| formula | space group | system | functional | remark | average electron effective mass [m0] |
|---|---|---|---|---|---|
| Ga2PAs | Pmn21 | -1% biaxial strain in the (001) plane | r2SCAN | doubtful | 0.18 |
| MgHgBe3S5 | R3m | - | PBEsol | - | 0.33 |
| InGa2BN4 | P3m1 | at 8 GPa | LAK | - | 0.25 |
| ordered Hf0.25Ti0.75NCl | Cmm2 | - | PBE+D3(BJ) | doubtful | 0.43 |